Simulation summary

Within PET-MAD-S 1.6 (machine-learned potential), B4Sb3As (P-43m) is found to have an energy relative to the composition-weighted average of BAs and BSb in their F-43m forms of 36.16 meV/atom.